Computed values

- In$_2$Sc$_2$YN$_5$ [Immm]: DFT-PBEsol lattice parameter a 3.288 angstrom, b 4.674 angstrom, cell length c 16.15 angstrom, theoretical density 6.403 g/cm3, avg. NN distance r$_{NN}$ 2.276 angstrom, minimum first-shell distance around N 2.240 angstrom